DFT-r2SCAN run on MgZn7S5Se3 [Cm], neutral Zn vacancy (site 1 of 7), 32-atom cell finished: average outward displacement of the defect's nearest neighbors = -0.042 angstrom, greatest distance moved by any host atom = 0.108 angstrom
DFT-r2SCAN run on HfTi4N [#2], Hf_Ti^{0} (14-fold site), 36 atoms per supercell finished: average outward displacement of the defect's nearest neighbors = 0.055 angstrom, greatest distance moved by any host atom = 0.056 angstrom
DFT-r2SCAN run on Sr5BiAs2 [#140], V_Sr^{0} (4-fold site), 32 atoms per supercell finished: average outward displacement of the defect's nearest neighbors = 0.152 angstrom, greatest distance moved by any host atom = 0.257 angstrom
DFT-r2SCAN run on In5AlP4Sb2 [#25], Al_Sb^{0}, 24 atoms per supercell finished: average outward displacement of the defect's nearest neighbors = -0.095 angstrom, greatest distance moved by any host atom = 0.182 angstrom
DFT-r2SCAN run on Al5As4Sb [#8], V_Al^{0} (site 5 of 5), 50 atoms per supercell finished: average outward displacement of the defect's nearest neighbors = -0.187 angstrom, greatest distance moved by any host atom = 0.441 angstrom
DFT-PBEsol run on Hf4FeZn3 [P4/mmm], neutral Fe vacancy, 32-atom cell finished: average outward displacement of the defect's nearest neighbors = -0.029 angstrom, greatest distance moved by any host atom = 0.030 angstrom
DFT-r2SCAN run on PdNi3GeSi3 [R3], neutral Ni vacancy, 32-atom cell finished: average outward displacement of the defect's nearest neighbors = -0.038 angstrom, greatest distance moved by any host atom = 0.210 angstrom
DFT-r2SCAN run on ZnO [#61], V_O^{0}, 32 atoms per supercell finished: average outward displacement of the defect's nearest neighbors = -0.202 angstrom, greatest distance moved by any host atom = 0.246 angstrom
DFT-r2SCAN run on Sc5Sb4Se [#71], Se_Sb^{0} (site 1 of 2), 30 atoms per supercell finished: average outward displacement of the defect's nearest neighbors = -0.055 angstrom, greatest distance moved by any host atom = 0.068 angstrom
DFT-PBEsol run on Na2NiFeF7 [#74], V_Fe^{0}, 44 atoms per supercell (remark: not the ground state) finished: average outward displacement of the defect's nearest neighbors = 0.504 angstrom, greatest distance moved by any host atom = 1.028 angstrom
DFT-r2SCAN run on CsRbMg2Bi2 [#99], V_Rb^{0}, 24 atoms per supercell finished: average outward displacement of the defect's nearest neighbors = -0.030 angstrom, greatest distance moved by any host atom = 0.130 angstrom
DFT-r2SCAN run on Tl6SI4 [#128], V_Tl^{0} (site 2 of 2), 44 atoms per supercell finished: average outward displacement of the defect's nearest neighbors = 0.166 angstrom, greatest distance moved by any host atom = 0.202 angstrom
DFT-PBEsol run on Pd6NiAg [#123], Ag_Pd^{0} (next to 4 Ag and 8 Pd), 32 atoms per supercell finished: average outward displacement of the defect's nearest neighbors = 0.011 angstrom, greatest distance moved by any host atom = 0.016 angstrom
DFT-r2SCAN run on Ga8PAs7 [#42], Ga_As^{0} (site 2 of 3), 32 atoms per supercell finished: average outward displacement of the defect's nearest neighbors = -0.011 angstrom, greatest distance moved by any host atom = 0.033 angstrom
DFT-r2SCAN run on IrNiSi [P4/nmm], neutral Si-on-Ni antisite, 24-atom cell finished: average outward displacement of the defect's nearest neighbors = -0.005 angstrom, greatest distance moved by any host atom = 0.192 angstrom
DFT-HSE06 run on Sn3GeO8 [Cm], neutral Ge-on-Sn antisite (site 3 of 3), 36-atom cell finished: average outward displacement of the defect's nearest neighbors = -0.123 angstrom, greatest distance moved by any host atom = 0.148 angstrom
DFT-PBEsol run on CaTl2Br4 [#2], V_Tl^{0}, 35 atoms per supercell finished: average outward displacement of the defect's nearest neighbors = 0.024 angstrom, greatest distance moved by any host atom = 0.438 angstrom
DFT-r2SCAN run on Cd3Zn3S4Se2 [#115], V_Zn^{0} (next to 2 S and 2 Se), 24 atoms per supercell finished: average outward displacement of the defect's nearest neighbors = -0.011 angstrom, greatest distance moved by any host atom = 0.114 angstrom
DFT-r2SCAN run on Ge3Si [#11], V_Ge^{0} (site 3 of 3), 32 atoms per supercell finished: average outward displacement of the defect's nearest neighbors = -0.320 angstrom, greatest distance moved by any host atom = 0.329 angstrom
DFT-r2SCAN run on RuRh2Pt6 [#12], V_Pt^{0} (next to 6 Pt, 5 Rh and 1 Ru), 36 atoms per supercell finished: average outward displacement of the defect's nearest neighbors = -0.060 angstrom, greatest distance moved by any host atom = 0.090 angstrom
DFT-r2SCAN run on BaLaAgS3 [C2/m], neutral La-on-Ag antisite, 36-atom cell finished: average outward displacement of the defect's nearest neighbors = 0.090 angstrom, greatest distance moved by any host atom = 0.807 angstrom
DFT-r2SCAN run on BaSrAl4O8 [#44], V_O^{0} (site 2 of 3), 28 atoms per supercell finished: average outward displacement of the defect's nearest neighbors = -0.282 angstrom, greatest distance moved by any host atom = 0.344 angstrom
DFT-r2SCAN run on TaNbCo4 [#187], V_Co^{0} (site 3 of 3), 36 atoms per supercell finished: average outward displacement of the defect's nearest neighbors = -0.066 angstrom, greatest distance moved by any host atom = 0.100 angstrom
DFT-r2SCAN run on Fe4RhPt [#216], Fe_Pt^{0}, 24 atoms per supercell finished: average outward displacement of the defect's nearest neighbors = -0.021 angstrom, greatest distance moved by any host atom = 0.122 angstrom